formula & symmetry & functional & average volume per atom [Å3/atom] \\
\hline
GeSi₇ & I2₁3 & r2SCAN+rVV10 & 20.3 \\